InGaS2, sheet, on the lattice of InGaSe2; HSE06@PBE; electron affinity: 4.90 eV
HfS4Sn, ultrathin sheet, uniaxial strain ε_xx = +4.5%, x ∥ shortest lattice vector; LDA; electron affinity: 6.42 eV